formula & space group & system & functional & remark & isotropic ²⁷Al HFCC [MHz] & ²⁷Al dipolar hyperfine coupling b (A_∥ = a_iso + 2b) [MHz] \\
\hline
wurtzite AlN & P63mc & C on N's site next to interstitial H, charge -1, spin 1/2, about Cs symmetry, nucleus: Al with 3 N at 1.90 to 1.92 Å and 1 C at 1.92 Å, 3.64 Å from the atom with the most spin & r2SCAN on HSE06 geometries & this charge is never the stable one; the isotropic part lacks core polarization & 174 & 12.1 \\
α-aluminum oxide & - & nitrogen-hydrogen pair (N_O–H_i), charge +1, spin 1/2, about C1 symmetry, nucleus: Al with 5 O at 1.82 to 2.01 Å and 1 N at 2.18 Å, 2.18 Å from the atom with the most spin & DD-PBE0 on HSE06 geometries & the isotropic part lacks core polarization & -17.4 & 2.19 \\